* barium calcium tungstate (Ba$_{2}$CaWO$_{6}$) [I4/m, No. 87]: GGA-PBE (remark: doubtful: it includes the strain energy of another functional's geometry) formation energy per atom -2.8 eV/atom
* HfPtS$_{4}$ [P2/m, No. 10], +0.8% biaxial strain in the (100) plane: PBE+D3(BJ) E$_{strained}$ − E$_{unstrained}$ 1.092 meV per atom, avg. in-plane stress (+ = tension) 1.162 GPa
* 1T-SnSSe, at 1.5 GPa: DFT-LDA V/N 22 A^3/atom
* Sn$_{2}$Ge$_{2}$C [Cm, No. 8]: r²SCAN formation energy per atom 0.5 eV/atom